With TM, we obtain for Ga substituting for Zn in Sc4AgZn2In (R-3m) (1 in 8) (remark: doubtful: it includes the strain energy of another functional's geometry) a ΔE_sub of -0.6 eV.